Computed values

crystal & space group & system & functional & remark & result \\
\hline
TaNb$_5$Ir$_2$ & I4/mmm, No. 139 & - & r²SCAN & without LO-TO splitting & highest optical phonon frequency at Γ 235 cm^-1 \\
CaZrZnGa & F$\bar{4}$3m, No. 216 & - & MACE-MPA-0 (machine-learned potential) & - & Voigt–Reuss–Hill shear modulus 31.81 GPa; Hill-averaged Young's modulus 81.26 GPa; single-crystal elastic constant C11 86.58 GPa; single-crystal elastic constant C12 47.95 GPa; single-crystal elastic constant C44 44.43 GPa; ν$_{VRH}$ 0.277 \\
CaIrNiSi2 & I-4m2 & - & PBEsol+DMFT & - & maximum long-time d-shell magnetic moment in the paramagnetic phase 0.100 Bohr magnetons; largest unscreened (instantaneous) d-shell local moment 0.979 Bohr magnetons; QP mass enhancement 1.118 \\
SnCdSe$_2$ & P6$_3$mc, No. 186 & on the lattice of SnZnSe2 & rev-vdW-DF2 & without LO-TO splitting & highest optical phonon frequency at Γ 216 cm^-1 \\
B2 NiMn & - & +3% uniaxial strain along [001] & MEAM (force field) & - & E$_{strain}$ -5.303 meV atom⁻¹; stress along the uniaxial loading direction (positive for tension) -5.380 GPa \\
InGeCrF6 & P3 & on the lattice of InSnCrF6 & HSE06 & - & max. atomic spin moment m$_s$ 2.578 Bohr magnetons \\
In2BiSbSe4 & P2/m & +0.8% biaxial strain in the (001) plane & r²SCAN & - & lowest zone-center optical phonon frequency (negative if imaginary) -53.80 cm^-1 \\
CsZnSbBr$_6$ & P312, No. 149 & - & r²SCAN+D3(BJ) & doubtful & effective mass of electrons 1.53 m₀ \\
Sc6AgAuIn4 & I4/mmm & - & GGA-PBEsol & without LO-TO splitting & highest optical phonon frequency at Γ 245 cm^-1 \\
Rb2LuGaBrCl5 & P1 & - & GGA-PBEsol & - & transverse wave speed c$_T$ in a polycrystalline solid 1.150 km/s; θ$_D$^el 123.0 K \\
RuAl$_2$ & Fddd, No. 70 & -1.5% uniaxial strain along [010] & GGA-PBEsol & - & lowest zone-center optical phonon frequency (negative if imaginary) 131.2 cm^-1 \\
Ti$_5$Mo$_3$ & Pmm2, No. 25 & - & EAM (force field) & - & average volume per atom 16.7 A^3/atom \\
Ga$_7$PAs$_5$Sb & R3m, No. 160 & - & PET-OMat-S (machine-learned potential) & - & lowest zone-center optical phonon frequency (negative if imaginary) 31.15 cm^-1; orientation-averaged phonon thermal conductivity at 300 K 15.08 W m⁻¹ K⁻¹; phonon thermal conductivity perpendicular to the c-axis at 300 K 17.14 W m⁻¹ K⁻¹; c-axis κ$_{lat}$ at 300 K 10.98 W m⁻¹ K⁻¹; mean phonon thermal conductivity κ$_{ph}$ at 300 K, excluding phonon-isotope scattering 15.32 W m⁻¹ K⁻¹ \\
Pb$_4$SnS$_4$Se & R$\bar{3}$m, No. 166 & - & r²SCAN & without LO-TO splitting & highest optical phonon frequency at Γ 231 cm^-1 \\
BaEu4Li & P4/mmm & - & r²SCAN & - & lowest zone-center optical phonon frequency (negative if imaginary) 27.23 cm^-1 \\
W$_2$NbRu$_2$Cu & P4mm, No. 99 & on the lattice of Ta2NbRu2Cu & HSE06 & - & density of electronic states g(E) within roughly 0.2 eV on either side of the Fermi level 0.611 states/eV per atom \\
Hf$_2$FeCu & Fm$\bar{3}$m, No. 225 & - & PBEsol+SOC & - & density of electronic states g(E) within roughly 0.2 eV on either side of the Fermi level 0.739 states/eV per atom; max. atomic spin moment m$_s$ 0.646 Bohr magnetons; maximum absolute local orbital moment 0.027 Bohr magnetons \\
NaBa$_2$CsCl$_6$ & R3, No. 146 & - & GGA-PBEsol & doubtful & hole effective mass (harmonic mean over directions) 5.063 m₀ \\
HfCoNiSi$_2$ & I$\bar{4}$m2, No. 119 & - & PBEsol+DMFT & - & maximum long-time d-shell magnetic moment in the paramagnetic phase 0.347 Bohr magnetons; largest unscreened (instantaneous) d-shell local moment 1.367 Bohr magnetons; QP mass enhancement 1.427 \\
In2AlGaN2Sb2 & Pm & - & PET-OMat-S (machine-learned potential) & without LO-TO splitting & highest optical phonon frequency at Γ 819 cm^-1 \\
spinel Mg$_2$GeO$_4$ & - & +1.5% uniaxial strain along [001] & HSE06 & - & lowest zone-center optical phonon frequency (negative if imaginary) 204.8 cm^-1 \\
paramontroseite VO$_2$ & Pnma, No. 62 & +1.8% shear strain between [001] and [100] & PET-OMat-S (machine-learned potential) & doubtful: it relaxed to a cell whose proportions differ from the given one's by over 8% & E$_{strain}$ 0.618 meV atom⁻¹; shear stress component 0.856 GPa \\
Cu$_2$HgSnS$_2$Se$_2$ & C2, No. 5 & - & SevenNet-l3i5 (machine-learned potential) & - & Voigt–Reuss–Hill shear modulus 16.40 GPa; Hill-averaged Young's modulus 44.93 GPa; ν$_{VRH}$ 0.370; isotropic aggregate V$_P$ 3.679 km/s; transverse wave speed c$_T$ in a polycrystalline solid 1.672 km/s; θ$_D$^el 195.5 K \\
NaInSTe & Cc, No. 9 & - & WC & doubtful & hole effective mass (harmonic mean over directions) 0.502 m₀ \\
NiPd5GeSi2 & Amm2 & - & r²SCAN & - & formation energy from the elements -0.58 eV per atom \\
Cs$_4$TlCl$_5$ & I4, No. 79 & - & MS-B86bl & doubtful & hole effective mass (harmonic mean over directions) 2.350 m₀ \\
YBS3 & C2/m & +2.25% biaxial strain in the (001) plane, other dimensions held & r²SCAN & - & lowest zone-center optical phonon frequency (negative if imaginary) 97.96 cm^-1 \\
In$_4$AlSb$_5$ & I$\bar{4}$m2, No. 119 & - & PET-OMAD-S (machine-learned potential) & - & Voigt–Reuss–Hill shear modulus 20.96 GPa; Hill-averaged Young's modulus 54.13 GPa; single-crystal elastic constant C11 74.58 GPa; single-crystal elastic constant C12 17.66 GPa; single-crystal elastic constant C13 35.59 GPa; single-crystal elastic constant C33 63.01 GPa \\
TaNb$_5$S$_6$ & P$\bar{3}$1m, No. 162 & +3% biaxial strain in the (0001) plane, other dimensions held & TM & - & density of electronic states g(E) within roughly 0.4 eV on either side of the Fermi level 0.648 states/eV per atom; E$_{strain}$ 31.60 meV atom⁻¹; mean in-plane stress (negative in compression) 10.71 GPa \\
Ca$_2$FeO$_3$ & P$\bar{3}$m1, No. 164 & - & ωB97X & - & net magnetic moment μ 0.67 Bohr magnetons per atom \\
Ta$_3$C$_2$ & R$\bar{3}$m, No. 166 & - & GGA-PBEsol & - & resistivity ρ at 300 K 13.3 μΩ·cm \\
Ca$_2$BeN$_2$ & I4/mmm, No. 139 & on the lattice of Sr2BeN2 & r²SCAN & without LO-TO splitting & highest optical phonon frequency at Γ 1094 cm^-1 \\